With HSE06+D3, we obtain for PtHgCl6 (space group C2/m) (under uniaxial strain of +1.5% in the [001] direction) an atomic volume of 25.8 Å3/atom.

With MS-B86bl, we obtain for Fr2AgAsCl6 (space group Fm-3m) (-2.4% biaxial strain in the (001) plane) a computed electronic band gap of 1.35 eV.

With DFT-HSE06, we obtain for In2La3 (space group Immm) a DOS near E_F (about ±0.2 eV) of 0.647 states/eV per atom, a Hill-averaged shear modulus G_H of 23.12 GPa, a Hill Young's modulus E_H of 58.64 GPa, an isotropic Poisson ratio (VRH) of 0.268, a polycrystalline longitudinal sound velocity of 3.320 km/s and a transverse wave speed c_T in a polycrystalline solid of 1.869 km/s.

With PET-OMat-S (machine-learned potential), we obtain for ZrLi2P2 (space group P-3m1) a formation enthalpy of -0.96 eV atom⁻¹.

With SevenNet-0 (machine-learned potential), we obtain for MgBaGe (space group Pnma) a formation enthalpy of -0.54 eV atom⁻¹.

Calculations on CdZn2BeSe4 (space group P-42m) with DFT (LDA) yield a m_e* of 0.11 m_e.

Calculations on InCuAg2 (space group P4/mmm) with DFT-r2SCAN yield a single-crystal elastic constant C13 of 83.19 GPa, a single-crystal elastic constant C33 of 112.6 GPa, a single-crystal elastic constant C44 of 42.07 GPa and an isotropic Poisson ratio (VRH) of 0.379.

Calculations on Fe2TaZr (space group P4/mmm) with PBEsol+DMFT yield a largest local d moment surviving at long times in the paramagnet of 0.619 μ_B, a maximum equal-time d-shell moment of 1.796 μ_B and a ratio of the quasiparticle effective mass to the band mass of 1.905.

Calculations on nickel germanide (NiGe) (space group P4/nmm) with DFT-r2SCAN yield a lattice constant a of 3.302 angstrom, a c-axis lattice parameter of 4.761 angstrom, a crystal density of 8.401 g/cm3 and a mean nearest-neighbour (NN) spacing of 2.338 angstrom.

Calculations on Nb3Ti3Ge2Si (space group P-62m) with PET-OMat-S (machine-learned potential) yield a compression modulus of 160 GPa.

Calculations on ZnHf2La (space group P4/mmm) with SevenNet-l3i5 (machine-learned potential) yield a frequency of the lowest Γ-point optical mode (negative values denote imaginary frequencies) of 60.20 cm^-1.

Calculations on Ba2Zn4Al2SiGe (space group Amm2) (-1.5% uniaxial strain along [001]) with DFT (LDA) yield a DOS near E_F (about ±0.2 eV) of 0.379 states/eV per atom, a strain energy E_s of 0.933 meV per atom and an axial stress under uniaxial loading (tensile positive) of -1.084 GPa.